First-principles data

| Formula | Space group | Case | Method | Remark | Result |
|---|---|---|---|---|---|
| Ti3TlN | Pm-3m | - | PET-OMat-S (machine-learned potential) | - | V/N 15 Å^3/atom |
| lautite (CuAsS) | - | point defect Te_S, 1 in 8 | r²SCAN | - | substitutional energy 0.8 eV |
| TiSi₃C₄ | No. 156 | point defect Al_Si (site 1 of 3), 1 in 12 | PBE | - | a-axis length 3.147 Å; lattice parameter c 10.51 Å; mean distance between the dopant and its 4 nearest neighbours 2.009 Å; ΔV/V (per-atom volumes) 1.076 % |
| WMoSi₄ | No. 12 | (100) facet, 15.8 Å film | r²SCAN | - | electron work function 4.6 eV |
| K3NaTa2Nb2O12 | P-4m2 | - | PBE | - | V/N 13 Å^3/atom |
| In2Ga2As3Sb | P3m1 | neutral As-on-Ga antisite (next to 4 As), 32-atom cell | rev-vdW-DF2 | - | mean radial displacement of the defect's first coordination shell (positive outward) 0.096 Å; displacement d_max of the most displaced host atom 0.143 Å |
| InGaAl₂As₂Sb₂ | No. 6 | point defect S_Sb (next to 2 Al, 1 Ga and 1 In), under +1.2% of biaxial strain in the (001) plane (on the ordered crystal's own axes), 25% S | BLYP | - | theoretical HOMO-LUMO energy gap ΔEHL 0.000 eV |
| Ge₂BiSbTeSe₄ | No. 8 | - | r²SCAN | doubtful: it includes the strain energy of another functional's geometry | mixing enthalpy with respect to Cm Ge₂BiSbTe₅ and Cm Ge₂BiSbSe₅ 10.26 meV atom⁻¹ |
| InGaSeTe | No. 156 | point defect Bi_Se (next to 3 In), 1 in 8 | PBE+D3(BJ) | - | a-axis length 4.067 Å; lattice parameter c 16.91 Å; mean distance between the dopant and its 3 nearest neighbours 2.878 Å; ΔV/V (per-atom volumes) 0.959 % |
| NbMo₂S₃Se₃ | No. 8 | 2D sheet, 1 layer | LDA | doubtful | electron work function 5.7 eV |
| PtSe₂ | - | 2D sheet | LAK | - | IP 6.0 eV |
| HfTiO₄ | No. 119 | point defect Zr_Hf, 1 in 5 | PBE | doubtful: it includes the strain energy of another functional's geometry | substitutional energy 0.2 eV |
| TlBiSe₂ | No. 166 | (112̄0) facet, 10.8 Å film | PBE | - | average nearest-neighbor distance 2.961 Å; extent of the slab's atomic coordinates along the surface normal 8.759 Å; smallest interatomic separation 2.796 Å |
| orthorhombic Cu₂GeSe₃ | No. 44 | (100) facet, 6.0 Å film | r²SCAN | - | electronic DOS in a window of about ±0.2 eV centered on the Fermi energy 0.417 states/eV per atom |
| Sn₃GeO₈ | No. 71 | neutral point defect V_Sn (site 2 of 2), 24-atom cell, from the pure elements | LAK | doubtful: it includes the strain energy of another functional's geometry | defect formation enthalpy ΔHf 12.4 eV |
| L21 TiCo₂Mn | - | (110) facet, 8.3 Å film | PBE | doubtful | electron work function 4.5 eV |
| AlBAsSb | No. 160 | (112̄0) facet, 7.8 Å film | LDA | doubtful: it includes the strain energy of another functional's geometry | surface energy per unit area 0.4 J/m2 |
| Sc₂Sb₂SeTe₅ | No. 8 | point defect Sn_Sc (next to 1 Sb, 1 Sc and 7 Te), 1 in 6 | r²SCAN | doubtful: it includes the strain energy of another functional's geometry | substitutional energy 2.6 eV |
| NbMoS₄ | No. 187 | point defect Sb_Nb, under +3% of biaxial strain in the (0001) plane, 1 in 4 | r²SCAN+D3(BJ)+SOC | - | electronic DOS in a window of about ±0.4 eV centered on the Fermi energy 0.212 states/eV per atom |
| HfTiN2 | P2/m | - | PBE | - | electronic DOS in a window of about ±0.4 eV centered on the Fermi energy 0.379 states/eV per atom |
| CoNiSi₂ | No. 25 | (110) facet, 4.3 Å film | PBEsol | - | electron work function 5.0 eV |
| VO₂ | - | slab model of the (100) surface, about 11 Å thick, with S for the outermost O | PBE | - | electronic DOS in a window of about ±0.2 eV centered on the Fermi energy 0.480 states/eV per atom; spin polarisation of the electronic states near the Fermi level 56.49 %; largest on-site spin moment 0.867 μB |
| Pb₃S₂Se | No. 164 | (112̄0) facet, 6.3 Å film | rev-vdW-DF2 | - | electron work function 4.2 eV |
| tetragonal BiOI | P4/nmm | Ti substituting for Bi, 1 in 8 | PBE+D3(BJ) | - | net spin magnetisation per cell 0.995 μB; largest on-site spin moment 0.773 μB |